## MoZr$_3$ (#74)
DFT (r2SCAN) results
crystal density: 7.353 g/cm3
average nearest-neighbour interatomic distance: 2.902 Å
a-axis length: 7.046 Å
b-axis length: 7.121 Å
c lattice constant: 6.654 Å
d$_{avg}$ (Zr site to first-shell neighbours): 3.163 Å

## AlCuMg$_2$Se$_4$ (#121)
SOGGA results
minimum optical phonon frequency ω$_{min}$ at the Γ point (imaginary modes negative): 56.59 1/cm

## Ni$_3$PtO$_6$ (#146), +1% equibiaxial strain in (0001)
MACE-MPA-0 (machine-learned potential) results
remark: without LO-TO splitting
highest Γ-point phonon frequency: 553 1/cm

## LiCsSe (#187)
MGGAC results
remark: doubtful
hole eff. mass (directional harmonic avg.): 1.290 m_0

## Al$_6$InMgBa$_2$ (#21)
PET-OMat-S (machine-learned potential) results
transverse wave speed c$_T$ in a polycrystalline solid: 2.843 km/s
Debye temperature Θ$_D$ from the average sound velocity: 319.0 K

## CaZnGe2 (R-3m)
DFT (r2SCAN) results
mean atomic volume: 21 Å3/atom

## RbAuH3 (I4/mmm)
DFT-PBEsol results
static dielectric constant κ: 10

## PdCaSb$_2$O$_6$ (#146), at the lattice parameters of CaPdBi$_2$O$_6$
DFT-PBEsol results
minimum optical phonon frequency ω$_{min}$ at the Γ point (imaginary modes negative): 89.03 1/cm

## Al$_2$InN$_3$ (#164), [1-100] axis strained uniaxially by +3%
DFT (r2SCAN) results
mean atomic volume: 10 Å3/atom

## TeO3 (R-3c), +3% uniaxial strain along [0001]
MACE-MPA-0 (machine-learned potential) results
strain energy per atom: 5.544 meV per atom
axial stress under uniaxial loading (tensile positive): 5.003 GPa

## SrCaMg4In2Sn2 (Amm2)
PET-MAD-S 1.6 (machine-learned potential) results
minimum optical phonon frequency ω$_{min}$ at the Γ point (imaginary modes negative): 61.94 1/cm

## HfZrTiS6 (R3)
optB86b-vdW results
remark: doubtful: it includes the strain energy of another functional's geometry
ΔH$_f$: -1.6 eV atom⁻¹

## EuGe2-type BaSi$_2$, shear strain of +3.6% between the [0001] and [1-100] directions
PET-MAD-S 1.6 (machine-learned potential) results
minimum optical phonon frequency ω$_{min}$ at the Γ point (imaginary modes negative): 119.1 1/cm

## Mn$_4$TiSc (#216)
mBEEF results
remark: doubtful
magnetic moment: 0.6 μ_B/atom

## Zn$_3$Ca$_2$BaO$_3$S$_3$ (#146)
MACE-MPA-0 (machine-learned potential) results
ΔH$_f$: -1.9 eV atom⁻¹

## Li2Tl2STe3 (C2), +1% biaxial strain in the (001) plane
hybrid DFT (HSE06) results
mean atomic volume: 31 Å3/atom

## PbS$_2$ (#186)
rev-vdW-DF2 results
remark: doubtful: it relaxed to a cell whose proportions differ from the given one's by over 8%
DOS within ~0.2 eV of E$_F$: 0.335 states/eV per atom

## AlAuIn$_2$Sb$_2$P$_2$ (#1), at the lattice parameters of In$_2$GaAlSb$_2$P$_2$
DFT (r2SCAN) results
DOS within ~0.2 eV of E$_F$: 0.558 states/eV per atom

## spinel CdIn2O4 (Fd-3m), +2% biaxial strain in the (110) plane
DFT (r2SCAN) results
minimum optical phonon frequency ω$_{min}$ at the Γ point (imaginary modes negative): 82.25 1/cm
orientationally averaged electronic relative permittivity ε$_r$,∞: 4.458
mean long-wavelength refractive index: 2.111

## HfScN (#187)
hybrid DFT (HSE06) results
minimum optical phonon frequency ω$_{min}$ at the Γ point (imaginary modes negative): 52.54 1/cm

## Sn$_2$HgBeAs$_4$ (#121)
ωB97X results
computed minimum vertical band gap: 4.272 eV

## HgPb$_3$STe$_3$ (#160)
DFT (r2SCAN) results
remark: doubtful: the gap is so narrow that the bands may be inverted
hole eff. mass (directional harmonic avg.): 1.050 m_0

## ordered Zr$_{1.5}$Ti$_{1.5}$Te$_2$ (#38), [100] axis strained uniaxially by -1%
r2SCAN+D3(BJ) results
mean atomic volume: 23 Å3/atom

## RbTlSe (R3m)
AM05 results
remark: doubtful: it includes the strain energy of another functional's geometry
ΔH$_f$: -0.7 eV atom⁻¹

## ZnMg$_2$O$_3$ (#139), [110] axis strained uniaxially by +1.2%
AM05 results
mean atomic volume: 10 Å3/atom

## BaCa2F6 (Immm)
OFR2 results
remark: doubtful: it includes the strain energy of another functional's geometry
ΔH$_f$: -3.9 eV atom⁻¹

## HgBe$_2$SSe$_2$ (#36)
hybrid DFT (HSE06) results
computed band-gap energy: 2.9 eV

## GaB$_2$As$_3$ (#44)
DFT (r2SCAN) results
a-axis length: 3.560 Å
b-axis length: 10.74 Å
c lattice constant: 5.128 Å
crystal density: 5.353 g/cm3
average nearest-neighbour interatomic distance: 2.136 Å

## InNi$_6$Ta (#123)
MACE-MPA-0 (machine-learned potential) results
c$_{44}$: 110.5 GPa
VRH Poisson's ratio: 0.282
longitudinal wave velocity of the polycrystalline aggregate: 5.320 km/s
transverse wave speed c$_T$ in a polycrystalline solid: 2.932 km/s
Debye temperature Θ$_D$ from the average sound velocity: 417.1 K

## BeCs$_4$As$_2$ (#166)
DFT-PBEsol results
remark: without LO-TO splitting
highest Γ-point phonon frequency: 769 1/cm

## AlCoMn$_2$ (#216), shear strain of +4.5% between the [110] and [001] directions
hybrid DFT (HSE06) results
computed band-gap energy: 0.0 eV

## Bi$_4$Sb$_2$S$_3$ (#164), +1.5% equibiaxial strain in (0001)
r2SCAN+D3(BJ) results
remark: without LO-TO splitting
highest Γ-point phonon frequency: 215 1/cm